DFT results

Ti$_{3}$MoRu$_{2}$ [P4/mmm, No. 123] was studied in PET-OMat-S (machine-learned potential), where its lowest optical-branch frequency at the BZ center (negative for an imaginary mode) equals 94.57 cm^-1.